Task: estimate the HISS result for Bi substituting for Al (next to 5 Al and 6 Cu) in eta2-AlCu (1 in 15).
Answer: density of states within about 0.4 eV of the Fermi energy 0.198 states/eV per atom

Task: estimate the r2SCAN+rVV10 result for the neutral point defect V_Mg in MgGe2I6 in P-1, #2 (36-site supercell).
Answer: calculated widest DOS gap near the Fermi level EF 2.426 eV and calculated ε(lowest unoccupied) − ε(highest occupied) 0.000 eV

Q: What does r2SCAN give for the point defect Al_Si (site 2 of 4) in TiNi3Si8 in C2/m, #12 (on 1 of 24 sublattice sites)?
A: The density of states within about 0.4 eV of the Fermi energy is 0.325 states/eV per atom.

Q: What does HSE06 give for the neutral point defect V_Al in SrPd2Al in P63/mmc, #194 (32-site supercell)?
A: The density of states within about 0.4 eV of the Fermi energy is 0.348 states/eV per atom.

Q: What does HSE06 give for Tl2ReBr6 in C2/m, #12 (remark: not the ground state)?
A: The calculated widest DOS gap near the Fermi level EF is 2.051 eV, the calculated ε(lowest unoccupied) − ε(highest occupied) is 2.051 eV and the largest local magnetic moment (spin contribution) is 2.221 μ_B.

Task: estimate the rev-vdW-DF2 result for Zn4SbP3I4 in Cm, #8.
Answer: reflectance at 589 nm 27.08 %, refractive index at 589 nm 3.140, k (589 nm) 0.294, refractive index at 193 nm 1.605 and k (193 nm) 1.750

Task: estimate the PBEsol+D3(BJ) result for the neutral point defect Cu_i in NaAg2SbBr6 in R3, #146 (30-site supercell).
Answer: total magnetic moment per cell 1 μ_B and largest local magnetic moment (spin contribution) 0.674 μ_B

Q: What does PBEsol+D3(BJ) give for a (010) slab of Ga4AlAs5 in Cm, #8 (8.1 Å thick film)?
A: The ionization energy is 5.07 eV.

Task: estimate the GW (G0W0@PBEsol) result for a 2D sheet of HfPt2S6 in R-3, #148 (thickness 1 layer).
Answer: calculated band gap Eg 2.84 eV

Task: estimate the MACE-MPA-0 (machine-learned potential) result for Li4OBrCl in Cmcm.
Answer: cell volume per atom 14.7 Å³/atom

Q: What does PBEsol give for Pb3P2Se6 in P-3, #147 (remark: doubtful)?
A: The average electronic part of the relative permittivity is 12.97 and the directionally averaged long-wavelength refractive index is 3.602.

Task: estimate the r2SCAN result for the (010) surface of BaMgS2 in Pmmn (12.5 Å film).
Answer: surface energy 0.55 J/m^2

Q: What does HSEsol+SOC give for a 2D sheet of Zr2Pt3Se10 in C2/m, #12 (thickness 1 layer)?
A: The calculated minimum direct energy gap is 1.205 eV.

Q: What does PBEsol+U give for the point defect Ti_Cu in delafossite copper aluminum dioxide in R-3m, #166 (on 1 of 13 sublattice sites)?
A: The total magnetic moment per cell is 3 μ_B and the largest local magnetic moment (spin contribution) is 1.944 μ_B.

Q: What does mBEEF give for Cd5ZnS5Te in P3m1, #156?
A: The calculated ε(lowest unoccupied) − ε(highest occupied) is 0.359 eV.

Task: estimate the PBEsol result for the (11-20) surface of Pt2CuZn in R-3m (8.3 Å film).
Answer: density of states within about 0.2 eV of the Fermi energy 0.543 states/eV per atom